Calculated properties

According to r²SCAN molecular dynamics, the recoil ejection of OH from the surface of α-cristobalite SiO2(101) with 4.9 F per nm², further modified by adding HF (0.6 per nm²) (kick along the outward normal to the group OH as a whole, which has 1 O-Si bond to the surface and whose O lies 0.61 Å below the highest atom, 1.63 nm² cell at 0 K, one trajectory after a recoil of 8.219 eV) has a Δz(OH, t = 5.74 fs) of 0.54 Å, a Δz(OH, t = 12.31 fs) of 1.05 Å, a Δz(OH, t = 20.28 fs) of 1.54 Å, a Δz(OH, t = 31.49 fs) of 2.03 Å, a Δz(OH, t = 47.81 fs) of 2.51 Å and a Δz(OH, t = 70.31 fs) of 3.01 Å.